Calculated properties

Task: estimate the DFT (LDA) result for polar orthorhombic (Pca21) Hf0.5Zr0.5O2 with La on 6.25% of the cation sites and compensating vacancies on 1.56% of the O sites ((001) film, εxx = εyy = -3%, single SQS cell (Hf15Zr15La2O63)) (remark: not checked against measurements).
Answer: mean static dielectric constant at fixed strain 22.8, out-of-plane static dielectric constant at fixed strain 25.9, direction-averaged optical permittivity 5.34, static dielectric tensor component ε11 at fixed strain, with 1 along the long axis a 19.5, clamped static relative permittivity along b 23.1 and clamped static relative permittivity along the polar axis c 25.9

Task: estimate the r²SCAN+rVV10 result for polar orthorhombic (Pca21) ZrO2 with Ce on 6.25% of the cation sites ((001) film at -1% biaxial strain, one quasi-random Zr30Ce2O64 cell) (remark: not checked against measurements).
Answer: mean static dielectric constant at fixed strain 25.4, out-of-plane static dielectric constant at fixed strain 28.2, direction-averaged optical permittivity 5.19, static dielectric tensor component ε11 at fixed strain, with 1 along the long axis a 21.6, clamped static relative permittivity along b 26.4 and clamped static relative permittivity along the polar axis c 28.2

Task: estimate the DFT (LDA) result for vanadium-doped tetragonal Hf0.5Zr0.5O2 (P42/nmc), 12.5% of cation sites occupied by V, with compensating vacancies on 3.12% of cation sites (fully relaxed, single Zr14Hf13V4O64 SQS) (remark: the same calculation in r2SCAN+rVV10 missed its lab check; the tetragonal cell is distorted, and is tetragonal only on average).
Answer: mean static dielectric constant at fixed strain 30.1, minimum principal static dielectric constant (clamped, constant strain) 21.6, median principal value of the static relative permittivity tensor, constant strain 30.7 and highest principal component of the static clamped-strain permittivity 38.2

Task: estimate the r²SCAN+rVV10 with PBEsol's Born charges and ε∞ result for rutile TiO2 with 2 Sc for Ti and 1 O vacancy in 8 formula units (lowest arrangement found, stress-free, space group Imm2, the ideal rutile cell's axes a ≤ b, single domain at 0 K and fixed strain) (remark: this method missed its lab check; undoped rutile TiO2 comes out much too soft).
Answer: average static dielectric constant 38.0, total (electronic + ionic) dielectric constant along a 37.4, static dielectric constant along b 37.4 and static dielectric tensor component εcc 39.3

Task: estimate the DFT-r2SCAN result for polar orthorhombic (Pca21) Hf0.5Zr0.5O2 with Sr on 6.25% of the cation sites and compensating vacancies on 3.12% of the O sites (fully relaxed, single Hf15Zr15Sr2O62 SQS).
Answer: mean static dielectric constant at fixed strain 24.1, static dielectric tensor component ε11 at fixed strain, with 1 along the long axis a 21.7, clamped static relative permittivity along b 24.3 and clamped static relative permittivity along the polar axis c 26.2

Task: estimate the DFT (LDA) result for monoclinic P21/c HfO2 with 3.12% cation-site Ca doping and 1.56% of O sites vacant for charge compensation (fully relaxed, single Hf31CaO63 SQS).
Answer: mean static dielectric constant at fixed strain 17.2, minimum principal static dielectric constant (clamped, constant strain) 14.2, median principal value of the static relative permittivity tensor, constant strain 18.0 and highest principal component of the static clamped-strain permittivity 19.5

Q: What does r²SCAN+rVV10 with PBEsol's Born charges and ε∞ give for anatase TiO2 with 4 interstitial H and 1 Ti vacancy in 8 formula units (most stable configuration found, cell and ions fully relaxed, P1 symmetry, ideal anatase axes (a ≤ b), single-domain response at fixed strain, T = 0 K) (remark: this method missed its lab check)?
A: The average static dielectric constant is 36.1, the total (electronic + ionic) dielectric constant along a is 44.8, the static dielectric constant along b is 44.8 and the static dielectric tensor component εcc is 18.5.

Task: estimate the DFT-PBEsol result for tetragonal (P42/nmc) ZrO2:Al,F with Al at a cation-site fraction of 3.12% and F at an anion-site fraction of 1.56% (fully relaxed, single Zr31AlO63F SQS) (remark: the same calculation in r2SCAN+rVV10 missed its lab check).
Answer: mean static dielectric constant at fixed strain 48.1, minimum principal static dielectric constant (clamped, constant strain) 20.2, median principal value of the static relative permittivity tensor, constant strain 61.1 and highest principal component of the static clamped-strain permittivity 63.0